Simulation summary

- chd* → cyclo[CH2CHCHCHCHCH]* + H* on Rh(111) with 9.9 F nm⁻² preadsorbed, 1.01 nm² cell, chd: 1,3-cyclohexadiene: RPBE//rev-vdW-DF2 (remark: any barrier to entering the layer is left out) energy of the transition state relative to the gas-phase reactant -0.25 eV
- Ru(CO)4* → Ru(CO)3* + CO* on RuAl(100) with Al termination and a CH3CH(CH2)CH3 precoverage of 1.9 per nm², surface cell area 1.07 nm²: RPBE//rev-vdW-DF2 energy of the transition state relative to the gas-phase reactant -1.08 eV, energy of the transition state less that on the clean surface, both relative to the gas 0.85 eV
- the reaction H2O2* → OOH* + H* on Mo(110) precovered with 1.7 C6H6 per nm², 1.75 nm² cell: r2SCAN+rVV10//rev-vdW-DF2 (remark: the same calculation in rev-vdW-DF2 missed its lab check on clean surfaces' barriers; only an estimate, as no saddle converged; a reactant or product has no intact minimum) energy of the transition state relative to the gas-phase reactant -0.72 eV
- *CH3OH → *CH2OH + *H on CH2CHCH2*-precovered Ru(0001), 2.9 CH2CHCH2* nm⁻², surface cell area 1.02 nm²: RPBE//rev-vdW-DF2 (remark: any barrier to entering the layer is left out) energy of the transition state relative to the gas-phase reactant 1.36 eV
- reaction (CH3)2NNH2* → N(CH3)2* + NH2* on Ir(111) precovered with 1.9 (MeCp) per nm², surface cell area 1.61 nm²: r2SCAN+rVV10//rev-vdW-DF2 (remark: the same calculation in rev-vdW-DF2 missed its lab check on clean surfaces' barriers; any barrier to entering the layer is left out) energy of the transition state relative to the gas-phase reactant -1.31 eV